{"formula": "ScGe2SbSe5", "case": "Cd_Sb in a sheet, 1 in 4", "xc": "DFT-PBE", "remark": "doubtful", "work function [eV]": 6.27}
{"formula": "ordered In0.5Ga0.5S0.5Se0.5", "sg": "R3m", "case": "atomically thin sheet, 1 layer", "xc": "PET-OMAD-S+D3(BJ) (machine-learned potential)", "cleavage energy [J/m2]": 0.48}
{"formula": "rhombohedral tungsten disulfide", "case": "atomically thin sheet, 2 layers", "xc": "DFT (LDA)", "cleavage energy [J/m2]": 0.20}
{"formula": "RuNiGeSi", "sg": "P21", "case": "(001) surface, 4.7 Å film", "xc": "DFT-PBEsol", "surface energy [J/m2]": 1.86}
{"formula": "TiTaAl4(010)", "sg": "Amm2", "case": "3.9 Å film", "xc": "DFT-PBE", "work function [eV]": 4.16}
{"formula": "wurtzite magnesium telluride(11-20)", "case": "20.5 Å film", "xc": "DFT-PBEsol", "ionization energy [eV]": 5.89}
{"formula": "Ni2GeSi", "sg": "P21/m", "xc": "DFT-r2SCAN", "density of states within about 0.4 eV of the Fermi level [states/eV per atom]": 0.291}
{"formula": "scheelite-type barium tungstate(001)", "sg": "I41/a", "case": "9.7 Å film", "xc": "HSE06@PBE", "electron affinity [eV]": 1.90}